Calculated properties

[r²SCAN+rVV10] MgScAlO₄ in P2/m, (001) facet: surface energy = 0.77 J/m²
[DFT-r2SCAN] La₂Ir₂Ga in Cmce, (131) facet: work function = 2.95 eV
[HSEsol] hexagonal YGaO₃ in P6₃cm: net moment = 0.00 μB per atom
[DFT-r2SCAN] Ti3VAl2N2 in P3m1, neutral N vacancy: change of the net moment by a vacancy = 0.43 μB
[r²SCAN+rVV10] double perovskite NaLaMgTeO₆, (001) facet (remark: the crystal distorts in a learned potential): semilocal electron affinity = 2.27 eV, semilocal ionisation energy = 6.29 eV
[DFT-r2SCAN] TiPtAl in P6₃/mmc: shear modulus = 58 GPa, Young's modulus = 156 GPa
[DFT-r2SCAN] Cs₂Pd₃S₄ in Fmmm: bulk modulus = 24 GPa
[DFT-r2SCAN] Ga₄GeSb₂Se in I4̄2m: density = 5.31 g/cm³, energy above competing phases = 27 meV/atom, cohesive energy = 3.12 eV/atom
[DFT-HSE06] beta-ZrNBr: calculated least direct gap = 3.06 eV, calculated band gap with spin-orbit coupling = 2.33 eV
[the study of adsorption in BEEF-vdW (on RPBE's structures)] Mn₂RhGe₃ in Cmmm, (001) facet: spread of the adsorption energy of O over BEEF-vdW's ensemble = 0.20 eV
[DFT-r2SCAN] Mg7CrO2(O2)7 in P1: energy of formation = -1.83 eV per atom
[DFT-r2SCAN] Ra₃Sc₄O₉ in R3̄m: volume = 14.8 Å³ per atom